r²SCAN gives La₂PN₄ (Pnma) a volume magnetization μ0M of 0.11 T and a spin polarization at the Fermi level of -63 %.

r²SCAN gives Fe₆Rh₅Pt (P2/m) a volume magnetization μ0M of 1.84 T and a spin polarization at the Fermi level of -72 %.

r²SCAN gives CrNi₃Sb₄ (P3̄m1) a volume magnetization μ0M of 0.30 T and a spin polarization at the Fermi level of 12 %.

r²SCAN predicts that Rb₂SrPu₃O₁₂ (P1̄) has a volume magnetization μ0M of 0.077 T.

r2SCAN+U gives Ba4YbMn3O12 (R-3m) a volume magnetization μ0M of 0.043 T and a spin polarization at the Fermi level of 93 %.

r²SCAN gives NiCr₁₁S₁₆ (C2/m) a volume magnetization μ0M of 0.25 T and a spin polarization at the Fermi level of 100 %.

r²SCAN predicts that VFe₃Co₂ (C2/m) has a volume magnetization μ0M of 1.74 T and a spin polarization at the Fermi level of -2 %.

r²SCAN gives Y₃Co₈Cu (R3m) a volume magnetization μ0M of 0.67 T and a spin polarization at the Fermi level of -63 %.

r2SCAN+rVV10 gives C₁₁H₁₀ClCuN₃O₂ (P1̄) a volume magnetization μ0M of 0.042 T.

r2SCAN+rVV10 gives CrTa₂Te₂Se₄ (Pc) a volume magnetization μ0M of 0.001 T and a spin polarization at the Fermi level of 0.0 %.

r2SCAN+rVV10 gives NaEu₄S₅ (I4/m) a volume magnetization μ0M of 1.28 T and a spin polarization at the Fermi level of 100 %.

r2SCAN+U predicts that TlSr₂PuBr₈ (P2/m) has a volume magnetization μ0M of 0.13 T.

r2SCAN+rVV10 gives Ag₂CoV₂Te₆ (C2/m) a volume magnetization μ0M of 0.16 T and a spin polarization at the Fermi level of 34 %.

r²SCAN gives Mn₄Zn₉ (I4̄3m) a volume magnetization μ0M of 0.44 T and a spin polarization at the Fermi level of 10 %.

r2SCAN+U predicts that Li8MnO6 (R-3) has a volume magnetization μ0M of 0.29 T.

r²SCAN gives BaAmO3 (Imma) a volume magnetization μ0M of 0.70 T.